{"compound": "wurtzite zinc oxide", "space_group": "P63mc", "system": "N(O)-V(O) complex, charge +2, spin 1/2, about Cs symmetry, nucleus: Zn with 1 N at 1.88 Å and 2 O at 1.89 Å, 1.88 Å from the atom with the most spin", "method": "r2SCAN on HSE06 geometries", "quadrupole coupling eQVzz/h of ⁶⁷Zn [MHz]": 65.3, "net spin on the atom (in its Voronoi cell) [electrons]": 0.018}
{"compound": "diamond cubic silicon", "system": "As(Si)-Zn(Si) complex, charge 0, spin 1/2, about Cs symmetry, nucleus: Zn with 3 Si at 2.34 to 2.42 Å and 1 As at 2.45 Å, part of the defect, 2.41 Å from the atom with the most spin", "method": "PBEsol on HSE06 geometries", "quadrupole coupling eQVzz/h of ⁶⁷Zn [MHz]": -21.4, "net spin on the atom (in its Voronoi cell) [electrons]": 0.086}
{"compound": "IGZO (InGaZnO4)", "space_group": "P2/m", "system": "F(O)-Li(Zn) complex, Ga and Zn ordered in rows, charge +1, spin 1/2, on the O site with 3 In and 1 Zn at a mean 2.12 Å, about Cs symmetry, nucleus: Zn with 4 O at 1.93 to 1.98 Å, 2.53 Å from the atom with the most spin", "method": "r2SCAN on HSE06 geometries", "quadrupole coupling eQVzz/h of ⁶⁷Zn [MHz]": -7.61, "net spin on the atom (in its Voronoi cell) [electrons]": 0.027}
{"compound": "Si2N2O", "space_group": "Cmc21", "system": "Zn on Si's site, charge -1, spin 1/2, about C1 symmetry, nucleus: Zn with 1 O at 1.85 Å and 3 N at 1.91 to 2.03 Å, part of the defect, 2.03 Å from the atom with the most spin", "method": "r2SCAN on HSE06 geometries", "quadrupole coupling eQVzz/h of ⁶⁷Zn [MHz]": 30.7, "net spin on the atom (in its Voronoi cell) [electrons]": 0.036}